Calculated properties

r2SCAN ΔSCF on r2SCAN+rVV10 geometries run on distorted cubic TaN(100) without adsorbates, Si atom (bonded to H and 3 C) of intact adsorbed SiHMe3, coverage = 0.65/nm2 (remark: not checked against measurements; the thin slab distorts; the surface is metastable, as it has a lower form; the slab is probably too thin, so it may be 0.4 eV off; at best metastable, as a reacted form is lower) finished: initial-state part of the Si 2p3/2 shift (relative to Si bonded to H and 3 C in gaseous SiHMe3, after adding the adsorbate-free surface's work function) = 1.41 eV